DFT results

SiO2 in P41212 (α-cristobalite structure, in tension along [001], other stresses relaxed) was studied in PBEsol (remark: past the first instability in r2SCAN), where its true tensile stress (at 5% tensile strain) equals 2.09 GPa, its true tensile stress (at 7.5% tensile strain) equals 3.17 GPa, its true tensile stress (at 10% tensile strain) equals 4.31 GPa, its true tensile stress (at 12.5% tensile strain) equals 5.67 GPa, its true tensile stress (at 13.8% tensile strain) equals 6.75 GPa and its true tensile stress (at 14.4% tensile strain) equals 7.40 GPa.

Within rev-vdW-DF2, the reaction Rh(acac)(CO)2* → Rh(CH3C(O)CHC(CH2)O)(CO)2* + H* on Rh(211) precovered with 1.7 acac per nm² (1.78 nm² cell, acac: acetylacetonate) (remark: this method missed its lab check on clean surfaces' barriers; any barrier to entering the layer is left out) is found to have an energy of the transition state relative to the gas-phase reactant of -2.07 eV.

oxygen interstitial near the interface between monoclinic HfO$_2$(001) and amorphous SiO$_2$ (0.3 Å into the monoclinic HfO2 from interface 2, bonded to 2 O at charge +2, bonded to 2 Hf + 1 Si at charge -2) was studied in HSE06 (remark: one site in one model; the defect moves or rebonds away from this site; its depth differs with its charge; this method missed its lab check), where its transition level above valence band of monoclinic HfO2 (+2/+1) equals 0.56 eV, its transition level below conduction band of monoclinic HfO2 (+2/+1) equals 5.12 eV, its transition level above valence band of amorphous SiO2 (+2/+1) equals 1.17 eV, its transition level below conduction band of amorphous SiO2 (+2/+1) equals 6.30 eV, its transition level above valence band of monoclinic HfO2 (+1/0) equals 1.92 eV and its transition level below conduction band of monoclinic HfO2 (+1/0) equals 3.76 eV.

Substitutional copper on the boron site in zincblende BN (charge +1, spin 3/2, about Td symmetry, nucleus: N with 4 B at 1.55 to 1.57 Å, 3.97 Å from the atom with the most spin, mean of 12 alike) was studied in DD-PBE0 on HSE06 geometries, where its isotropic ¹⁴N hyperfine coupling a equals 1.65 MHz, its axial ¹⁴N hyperfine coupling b (A∥ = a + 2b) equals 0.80 MHz, its quadrupole coupling eQVzz/h of ¹⁴N equals 0.23 MHz and its net spin on the atom (in its Voronoi cell) equals 0.035 electrons.

The $\mathrm{In_{Hf}}$-$\mathrm{Lu_{Hf}}$ complex in monoclinic hafnium oxide in P2$_1$/c (charge -1, spin 1/2, about C1 symmetry, nucleus: Hf with 7 O at 2.05 to 2.21 Å, 2.1 Å from the atom with the most spin) was studied in HSE06 (remark: this charge is never the stable one; the isotropic part lacks core polarization), where its principal ¹⁷⁷Hf hyperfine value (smallest in size) equals -20.3 MHz, its principal ¹⁷⁷Hf hyperfine value (middle in size) equals -21.5 MHz and its principal ¹⁷⁷Hf hyperfine value (largest in size) equals -23.4 MHz.

the reaction Al(CH3)3* → Al(CH3)2* + CH3* on Al/Ni-terminated NiAl(110) precovered with 3.0 (EtCp) per nm² (surface cell area 1.64 nm²) was studied in rev-vdW-DF2 (remark: this method missed its lab check on clean surfaces' barriers; the saddle has no imaginary mode on a rigid slab; the layer rearranges into a higher form than its reference, and a lower one may exist; it binds differently on the clean surface; the clean surface's cell may differ in width), where its energy of the transition state less that on the clean surface, both relative to the gas equals 0.88 eV.

the reaction Cu(dmap)* + H* → Cu* + Hdmap* on Al/Cu-terminated η2-CuAl(001) (axes b < c < a) (Hdmap: 1-dimethylamino-2-propanol, dmap: 1-dimethylamino-2-propoxide) was studied in harmonic transition-state theory on rev-vdW-DF2 (remark: this method missed its lab check on barriers; the saddle is only one stage's, and another may be higher; DFT didn't follow the whole path), where its log10 of the forward rate constant in s⁻¹ (200 °C, per site at unit coverages) equals -9.7, its log10 of the forward rate constant in s⁻¹ (300 °C, per site at unit coverages) equals -5.8, its log10 of the forward rate constant in s⁻¹ (400 °C, per site at unit coverages) equals -3.0 and its log10 of the backward rate constant in s⁻¹ (300 °C, per site at unit coverages) equals 5.1.

An H atom (neighbours Ga at 1.58 Å (which has 3 O), In at 2.23 Å (4 O); nearest O at 2.29 and 2.47 Å) at an O vacancy with one H 3.0 Å away (charge 0; as H on metal; the missing O was bonded to 2 In, 1 Ga and 1 Zn; the metals nearest to the vacant site are In at 2.0 Å, In at 2.1 Å, In at 2.5 Å, Zn at 2.6 Å and Ga at 3.2 Å) in amorphous In-Ga-Zn oxide (In:Ga:Zn = 3:1:1) was studied in r2SCAN (remark: a learned potential made the glass; this form is never the stable one in HSE06), where its net s spin on the atom (in its PAW sphere) equals 0.013 electrons.

A surface Zn atom (bonded to H and 3 O; 1.1 Å below the adsorbate-free surface's top heavy atom) beside reacted SiH3(NiPr2) (split into C6H16NSi (on O) and H (on Zn)) on hydroxylated (0001) surface of wurtzite ZnO with 5.6 bridging OH groups per nm² (at a coverage of 0.92/nm²) was studied in HSE06 ΔSCF on r²SCAN+rVV10 geometries (remark: its lab check passed, but had no case like this; the slab has an unscreened polarization field; the slab's own field lowers the top's lines by roughly 0.2 eV against the substrate's; other products may be lower), where its core-level Zn 2p3/2 binding-energy shift (relative to the substrate's own line) equals -0.03 eV.

interstitial Be in a-SiN:H with 20 at.% H (q = +1, E$_F$ = E$_g$/2 above the VBM, average of the lowest-energy sites of all cells) was studied in HSE06 on r²SCAN geometries (remark: not checked against measurements; the glass is a bond-switching model; an electronic state is unsure; the glass settled further in some cells; the guest binds to a flaw of the glass in some cells), where its solution energy (against a free Be atom) equals -3.50 eV.

Within HSE06, the $\mathrm{C_{Ge}}$-$\mathrm{N_{Ge}}$ complex in germanium (Ge) (μ$_{tot}$(q = -2) = 1 μB, μ$_{tot}$(q = -3) = 0 μB) (remark: it has rearranged away from the named sites; one charge is never the lowest (negative U); depends on the cell's size; such values missed their lab check) is found to have a relaxation energy (charge -2, from the geometry of charge -3) of 0.09 eV, a Huang Rhys factor (charge -2, from the geometry of charge -3) of 8.3, an effective phonon energy (charge -2, along the -2/-3 configuration coordinate) of 11 meV, a relaxation energy (charge -3, from the geometry of charge -2) of 0.12 eV, a Huang Rhys factor (charge -3, from the geometry of charge -2) of 10 and an effective phonon energy (charge -3, along the -2/-3 configuration coordinate) of 11 meV.

F randomly substituted for Ir in cubic IrAl in Pm$\bar{3}$m (concentration 24% on the iridium sublattice, 11.8 per 100 sites overall) was studied in PBEsol (remark: the lattice partly rebuilt itself on relaxing; not fully relaxed), where its density of states at the Fermi level equals 0.23 states/(eV atom).